First-principles data

compound; system; functional; remark; lowest-energy removal cost among the sites examined, any ligands taken off the surface [eV]
Br-covered Si(100) at 13.5 Br atoms/nm², starting from the clean p(2×2) buckled-dimer surface; removal of one surface atom as SiBr3(g), cell area 1.18 nm²; RPBE//r2SCAN+rVV10; "not checked against measurements; a rebuilt layer, which a real surface needn't reach; an upper bound"; 0.80
H-capped Si₀.₅Ge₀.₅(100)-(2×1) (one H per dimer atom) after uptake of 4.9 HF per nm²; removal of one surface atom as GeF4(g), cell area 1.23 nm²; HSE06//r2SCAN+rVV10; "not checked against measurements; a rebuilt layer, which a real surface needn't reach; an upper bound; one random arrangement of the alloy"; 4.55
I/Cu(100) with 7.9 I atoms nm⁻² adsorbed on the originally clean surface; removal of one surface atom as CuI(g), cell area 1.01 nm²; r2SCAN+rVV10; "not checked against measurements; a rebuilt layer, which a real surface needn't reach; an upper bound"; 3.08
hydroxylated (0001) surface of α-Al₂O₃, carrying 15.3 bridging OH per nm², with 0.7 HCl per nm² adsorbed; removal of one surface atom as H2O(g), cell area 1.37 nm²; HSE06//r2SCAN+rVV10; "not checked against measurements; an upper bound"; 1.13
F/Al(110) with 6.7 F atoms nm⁻² adsorbed on the originally clean surface; removal of one surface atom as AlF3(g), cell area 0.90 nm²; RPBE//r2SCAN+rVV10; "not checked against measurements; a rebuilt layer, which a real surface needn't reach; an upper bound"; 1.40
OH-covered m-HfO₂(-111) with 2.3 nm⁻² on-top and 2.3 nm⁻² bridge-bonded OH, after one-for-one F-for-OH exchange of 4.6 OH nm⁻²; removal of one surface atom as HfF4(g), cell area 1.31 nm²; r2SCAN+rVV10; "not checked against measurements; an upper bound"; 8.95
Mo(110) with 10.7 Cl atoms per nm² coadsorbed with a pre-existing (2×1) half monolayer of O in three-fold hollow sites; removal of one surface atom as MoCl3(g), cell area 1.12 nm²; r2SCAN+rVV10; "not checked against measurements; a rebuilt layer, which a real surface needn't reach; an upper bound"; 2.15